- GaV5C2 [#71], temperature: 300: Boltzmann equation in PET-MAD, on a structure that the potential relaxed and DFT didn't (remark: without scattering by electrons; metallic, and in good metals electrons carry most of the heat; the lattice part leaves out scattering by electrons, so may be too high) lattice thermal conductivity along b at 300 K by the Boltzmann equation in a learned potential 22.64 W/(m K), lattice thermal conductivity along c at 300 K by the Boltzmann equation in a learned potential 17.23 W/(m K)